First-principles data

[LC-ωPBE-D3(BJ)/SMD//B3LYP-D4 with no outer waters] aqueous equilibrium [LaF4(H2O)3]⁻ + F⁻ ⇌ [LaF5]²⁻ + 3 H2O (remark: the same calculation in ωB97M-V/SMD missed its lab check; the method's mean absolute error on like measurements is 8.8 log units): log₁₀ K_bind (25 °C) = 12.0
[PBE0-D3(BJ)/SMD//B3LYP-D4 with no outer waters] [Sn(H2O)5]²⁺ + C2H2N3⁻ = [Sn(C2H3N3)(OH)(H2O)2]⁺ + 2 H2O (aqueous), ligand, in any protonation state: 1,2,4-triazole (remark: the same calculation in ωB97M-V/SMD missed its lab check; the method's mean absolute error on like measurements is 8.8 log units): log₁₀ K_bind (25 °C) = 16.4
[LC-ωPBE-D3(BJ)/SMD//B3LYP-D4 with no outer waters] [Mg(H2O)6]²⁺ + NH3 ⇌ [Mg(NH3)(H2O)5]²⁺ + H2O in water (remark: the same calculation in ωB97M-V/SMD missed its lab check; the method's mean absolute error on like measurements is 8.8 log units): log₁₀ K_bind (25 °C) = 2.4
[LC-ωPBE-D3(BJ)/SMD//B3LYP-D4 with no outer waters] ligand-exchange equilibrium [Hg(H2O)6]²⁺ + C2H7NO ⇌ [Hg(C2H7NO)(H2O)3]²⁺ + 3 H2O in water, ligand, in any protonation state: ethanolamine (remark: the same calculation in ωB97M-V/SMD missed its lab check; the method's mean absolute error on like measurements is 8.8 log units): log₁₀ K_bind (25 °C) = 12.9
[ωB97M-V/SMD//B3LYP-D4 with 12 explicit outer waters] reaction [Cu(C3H2O4)(H2O)3] + C3H2O4²⁻ ⇌ [Cu(C3H2O4)2(H2O)]²⁻ + 2 H2O in aqueous solution, ligand, in any protonation state: malonate (remark: this method missed its lab check; the method's mean absolute error on like measurements is 1.8 log units): log₁₀ K_bind (25 °C) = 0.8, standard reaction Gibbs energy at 25 °C = -4.7 kJ/mol
[ωB97M-V/SMD//B3LYP-D4 with 12 explicit outer waters] the aqueous equilibrium [Co(C2H4NO2)(H2O)4]⁺ + C2H4NO2⁻ ⇌ [Co(C2H4NO2)2(H2O)2] + 2 H2O, ligand, in any protonation state: glycinate (remark: this method missed its lab check; the method's mean absolute error on like measurements is 1.8 log units): log₁₀ K_bind (25 °C) = 5.4, standard reaction Gibbs energy at 25 °C = -30.7 kJ/mol
[r²SCAN-D4/SMD//B3LYP-D4 with 12 explicit outer waters] the aqueous equilibrium [Hg(H2O)6]²⁺ + NH2OH ⇌ [Hg(NH2OH)(H2O)5]²⁺ + H2O, ligand, in any protonation state: hydroxylamine (remark: the same calculation in ωB97M-V/SMD missed its lab check; the method's mean absolute error on like measurements is 1.9 log units): log₁₀ K_bind (25 °C) = 6.6
[r²SCAN-D4/SMD//B3LYP-D4 with no outer waters] aqueous-phase ligand exchange [Co(H2O)6]²⁺ + C6H5O7³⁻ → [Co(C6H5O7)(H2O)3]⁻ + 3 H2O, ligand, in any protonation state: citrate (remark: the same calculation in ωB97M-V/SMD missed its lab check; the method's mean absolute error on like measurements is 8.8 log units): log₁₀ K_bind (25 °C) = 21.7
[ωB97M-V/C-PCM//B3LYP-D4 with no outer waters] aqueous complexation of [Ga(H2O)6]³⁺ with the dianion H2P2O7²⁻ yielding [Ga(H2P2O7)(H2O)4]⁺ plus 2 H2O, ligand, in any protonation state: pyrophosphate (remark: the same calculation in ωB97M-V/SMD missed its lab check): log₁₀ K_bind (25 °C) = 33.3
[ωB97M-V/SMD//B3LYP-D4 with 12 explicit outer waters] the aqueous equilibrium [Cu(H2O)6]²⁺ + C2F3O2⁻ ⇌ [Cu(C2F3O2)(H2O)5]⁺ + H2O, ligand, in any protonation state: trifluoroacetate (remark: this method missed its lab check; the method's mean absolute error on like measurements is 1.8 log units): log₁₀ K_bind (25 °C) = 2.7, standard reaction Gibbs energy at 25 °C = -15.2 kJ/mol
[PBE0-D3(BJ)/SMD//B3LYP-D4 with no outer waters] the aqueous equilibrium [Ir(H2O)6]³⁺ + NH3 ⇌ [Ir(NH3)(H2O)5]³⁺ + H2O (remark: the same calculation in ωB97M-V/SMD missed its lab check; the method's mean absolute error on like measurements is 8.8 log units): log₁₀ K_bind (25 °C) = 16.5
[ωB97M-V/C-PCM//B3LYP-D4 with no outer waters] ligand substitution [Fe(CH3N5)(OH)(H2O)4]²⁺ + CH2N5⁻ ⇄ [Fe(CH3N5)2(OH)2(H2O)2]⁺ + H2O in aqueous medium, ligand, in any protonation state: 5-aminotetrazolate (remark: the same calculation in ωB97M-V/SMD missed its lab check): log₁₀ K_bind (25 °C) = 13.2
[PBE0-D3(BJ)/SMD//B3LYP-D4 with no outer waters] [In(H2O)6]³⁺(aq) + CH2N5⁻(aq) ⇌ [In(CH3N5)(OH)(H2O)4]²⁺(aq) + H2O, ligand, in any protonation state: 5-aminotetrazolate (remark: the same calculation in ωB97M-V/SMD missed its lab check; the method's mean absolute error on like measurements is 8.8 log units): log₁₀ K_bind (25 °C) = 13.8
[r²SCAN-D4/SMD//B3LYP-D4 with 12 explicit outer waters] the aqueous equilibrium [Cu(H2O)4]⁺ + C6H15NO3 ⇌ [Cu(C6H15NO3)(H2O)]⁺ + 3 H2O, ligand, in any protonation state: triethanolamine (remark: the same calculation in ωB97M-V/SMD missed its lab check; the method's mean absolute error on like measurements is 1.9 log units): log₁₀ K_bind (25 °C) = 7.1
[PBE0-D3(BJ)/SMD//B3LYP-D4 with 12 explicit outer waters] ligand exchange [Ba(H2O)9]²⁺ + C6H4O2²⁻ ⇄ [Ba(C6H4O2)(H2O)7]⁰ + 2 H2O in aqueous medium, ligand, in any protonation state: catecholate (remark: the same calculation in ωB97M-V/SMD missed its lab check; the method's mean absolute error on like measurements is 2.2 log units): log₁₀ K_bind (25 °C) = 7.2
[PBE0-D3(BJ)/SMD//B3LYP-D4 with 12 explicit outer waters] the aqueous equilibrium [Ru(H2O)6]³⁺ + HS⁻ ⇌ [Ru(HS)(H2O)5]²⁺ + H2O, ligand, in any protonation state: sulfide (remark: the same calculation in ωB97M-V/SMD missed its lab check; the method's mean absolute error on like measurements is 2.2 log units): log₁₀ K_bind (25 °C) = 11.5
[ωB97M-V/SMD//B3LYP-D4 with 12 explicit outer waters] [Sn(H2O)5]²⁺ + NO3⁻ = [Sn(NO3)(H2O)3]⁺ + 2 H2O (aqueous), ligand, in any protonation state: nitrate (remark: this method missed its lab check; the method's mean absolute error on like measurements is 1.8 log units): log₁₀ K_bind (25 °C) = -1.2, standard reaction Gibbs energy at 25 °C = 7.0 kJ/mol
[DLPNO-CCSD(T)/CBS//B3LYP-D4 plus ωB97M-V/SMD solvation with no outer waters] aqueous complexation of [In(H2O)6]³⁺ with the dianion C4H5NO4²⁻ yielding [In(C4H5NO4)(H2O)3]⁺ plus 3 H2O, ligand, in any protonation state: L-aspartate (remark: the same calculation in ωB97M-V/SMD missed its lab check; the method's mean absolute error on like measurements is 9.5 log units): log₁₀ K_bind (25 °C) = 31.2
[PBE0-D3(BJ)/SMD//B3LYP-D4 with 12 explicit outer waters] the aqueous equilibrium [MnCl2(H2O)4] + Cl⁻ ⇌ [MnCl3(H2O)2]⁻ + 2 H2O (remark: the same calculation in ωB97M-V/SMD missed its lab check; the method's mean absolute error on like measurements is 2.2 log units): log₁₀ K_bind (25 °C) = -2.8
[r²SCAN-D4/SMD//B3LYP-D4 with 12 explicit outer waters] the aqueous equilibrium [FeF2(H2O)4] + F⁻ ⇌ [FeF3(H2O)3]⁻ + H2O (remark: the same calculation in ωB97M-V/SMD missed its lab check; the method's mean absolute error on like measurements is 1.9 log units): log₁₀ K_bind (25 °C) = -1.4
[ωB97M-V/SMD//B3LYP-D4 with 12 explicit outer waters] the aqueous equilibrium [Co(NH3)(H2O)5]³⁺ + NH3 ⇌ [Co(NH3)2(H2O)4]³⁺ + H2O (remark: this method missed its lab check; the method's mean absolute error on like measurements is 1.8 log units): log₁₀ K_bind (25 °C) = 8.8, standard reaction Gibbs energy at 25 °C = -50.1 kJ/mol
[PBE0-D3(BJ)/SMD//B3LYP-D4 with no outer waters] [Zn(H2O)6]²⁺ + C5H8NO2⁻ = [Zn(C5H8NO2)(H2O)4]⁺ + 2 H2O (aqueous), ligand, in any protonation state: L-prolinate (remark: the same calculation in ωB97M-V/SMD missed its lab check; the method's mean absolute error on like measurements is 8.8 log units): log₁₀ K_bind (25 °C) = 13.1
[ωB97M-V/SMD//B3LYP-D4 with no outer waters] the aqueous equilibrium [CrCl2(H2O)4]⁺ + Cl⁻ ⇌ [CrCl3(H2O)3] + H2O (remark: this method missed its lab check; the method's mean absolute error on like measurements is 8.1 log units): log₁₀ K_bind (25 °C) = 8.1, standard reaction Gibbs energy at 25 °C = -46.5 kJ/mol
[ωB97M-V/C-PCM//B3LYP-D4 with no outer waters] [Ga(H2O)6]^3+ + C2H3N3 <=> [Ga(C2H3N3)(H2O)5]^3+ + H2O (aqueous), ligand, in any protonation state: 1,2,3-triazole (remark: the same calculation in ωB97M-V/SMD missed its lab check): log₁₀ K_bind (25 °C) = 3.7